With transition-state theory on r²SCAN+rVV10, we obtain for the reaction O-H* + CoCp(CO)2 → O-Co(CO)2* + CpH (CoCp(CO)2 = dicarbonyl(cyclopentadienyl)cobalt) on a-Al2O3 (7.2 OH/nm²) (1.11 nm² cell, gas at 10 Pa) (remark: this method missed its lab check on sticking probabilities; includes a surface proton's move; one patch of a glass that a learned potential made; the slab has a lower form) a lg(r_net / s⁻¹) per site, competing pathways excluded, T = 150 °C of -7.9, a lg(r_net / s⁻¹) per site, competing pathways excluded, T = 250 °C of -6.6, a lg(r_net / s⁻¹) per site, competing pathways excluded, T = 350 °C of -5.7 and a lg(r_net / s⁻¹) per site, competing pathways excluded, T = 450 °C of -5.0.